Calculations on the gas-phase ligand exchange Cu(Me-amd) + Zn(C2H5)2 → Cu(C2H5) + Zn(Me-amd)(C2H5) (Me-amd: N,N'-dimethylacetamidinate) with ωB97X-D3(BJ) yield a length of the first reactant's copper–nitrogen bond undergoing reaction of 2.03 angstrom, a Mayer bond order (MBO) of the reactive Cu–N bond in the first reactant of 0.94, a first reactant's Hirshfeld charge on copper of 0.38 e, a d(Zn–C) of the reacting bond in the second reactant of 1.96 angstrom, a BO_Mayer(Zn–C) of the reacting bond in reactant 2 of 0.97 and a zinc partial charge in reactant 2 (Hirshfeld scheme) of 0.48 e.